Crystal; Symmetry; System; Theory; Remark; Result; measured
LiHg2InS4; Pmn21; -; r2SCAN meta-GGA; -; V/N 24.4 Å3/atom; -
SrRhGa6; P4/mmm, No. 123; V_Rh[0] defect, 32-site supercell; r²SCAN+SOC; -; DOS near EF (about ±0.4 eV) 0.314 states/eV per atom; -
bowieite (rhodium(III) sulfide); -; (0 1 0) facet, 6.0 Å thick film; HSE06 hybrid DFT; -; calculated energy gap 0.40 eV; bulk Rh2S3 (orthorhombic, Pbcn): band gap 0.8 eV (thermal gap)
HfMoNb; P4/nmm, No. 129; -; r2SCAN meta-GGA; -; "cell parameter a 3.280 Å; cell parameter along the c axis 10.25 Å; mass per unit volume 11.06 g/cm^3; average nearest-neighbour interatomic distance 2.790 Å; mean separation ⟨d⟩ between molybdenum and its 13 closest neighbors 2.987 Å"; -
CaIrO4; P21/c, No. 14; Pt_Ir defect, sublattice concentration 1/4; HSEsol; -; "total magnetization of the cell 3 μB; highest spin moment of any atom 1.142 μB"; -
TiP2S6; R3, No. 146; -; PET-MAD-S 1.6+D3(BJ) (machine-learned potential); -; "elastic constant C44 7.20 GPa; Poisson's ratio (Hill) 0.225"; -
Hg2STe; I-42d, No. 122; V_Te[0] defect, 32-site supercell; HSE06 hybrid DFT; -; "calculated widest gap in the density of states around EF 0.912 eV; calculated energy gap between occupied and unoccupied states 0.912 eV"; -
ScRhPt2; C2/m; -; HSE06 hybrid DFT; -; DOS near EF (about ±0.4 eV) 0.596 states/eV per atom; -
MgHgZn4Te6; Cm, No. 8; -; r2SCAN meta-GGA; -; formation enthalpy -0.57 eV/atom; -
Os2B3; P63/mmc, No. 194; (10-10) facet, 5.1 Å thick film; BEEF-vdW; -; γ_surf 2.75 J m⁻²; -
ScAuSn; P63mc, No. 186; -; AM05; -; DOS near EF (about ±0.2 eV) 0.239 states/eV per atom; -
AgCd3PS6; Cc, No. 9; Li_i[0] defect, pure-element reservoirs, 44-atom supercell; DFT (PBEsol); -; E_form -0.70 eV; -
Co4Pd3Pt2Ni4; Cm, No. 8; -; PET-OMat-S (machine-learned potential); -; V/N 12.8 Å3/atom; -
BeGeN2; Pna21, No. 33; (1 0 0) facet, 12.9 Å thick film; HSE06 hybrid DFT; -; CBM depth below vacuum 3.49 eV; -
Zr3NbC2N2; P-6m2, No. 187; -; r²SCAN+D3(BJ); -; DOS near EF (about ±0.2 eV) 0.353 states/eV per atom; -
Al5PAsSb3; Imm2, No. 44; (0 1 0) facet, 4.2 Å thick film; r²SCAN+D3(BJ)+SOC; doubtful: it includes the strain energy of another functional's geometry; γ_surf 0.70 J m⁻²; -